DFT results

Crystal; Method; Remark; Minimum Si-Si bond length between adsorbate and surface [Å]; Nearest surface Mo distance from adsorbate Si [Å]; Nearest surface Mo distance from adsorbate H [Å]; Largest Si-H bond length inside the adsorbate [Å]; Longest Si–Si bond in the adsorbed species [Å]
SiH3SiHSiH3 adsorbed on the Si-terminated (10-11) surface of hexagonal MoSi2; rev-vdW-DF2; some starts fell apart, so it may be short-lived; 2.33; 2.82; 1.88; 1.63; 2.36